DFT results

We ran PET-OMat-S (machine-learned potential) on In2Al2P3As [Cm] and found that its maximum zone-centre vibrational frequency of the computational cell is 417.1 1/cm. We ran DFT-PBE on ordered Ba₀.₅Sr₀.₅Hf₀.₅Ti₀.₅O₃ [Pmmm, no. 47] and found that its maximum zone-centre vibrational frequency of the computational cell is 756.0 1/cm. We ran DFT-PBE on an ultrathin sheet of GeS (germanium monosulfide) and found that its maximum zone-centre vibrational frequency of the computational cell is 333.4 1/cm. We ran DFT-PBEsol on a sheet of Al3BN4 and found that its maximum zone-centre vibrational frequency of the computational cell is 1045 1/cm. We ran PET-OMat-S (machine-learned potential) on ordered Sn₀.₅Si₂.₅C [P4̄2m, no. 111] and found that its maximum zone-centre vibrational frequency of the computational cell is 819.1 1/cm. When O10 Ti1 V2 W1 [Pmn2₁, no. 31] is calculated with PET-OMat-S (machine-learned potential), the maximum zone-centre vibrational frequency of the computational cell is 971.0 1/cm. We ran DFT (r2SCAN) on KNaLi6Pb2O8 [P1] and found that its maximum zone-centre vibrational frequency of the computational cell is 613.2 1/cm. We ran PET-OMat-S (machine-learned potential) on Cd1 Pb3 Se3 Sn2 Te3 [Amm2, no. 38] and found that its maximum zone-centre vibrational frequency of the computational cell is 125.0 1/cm.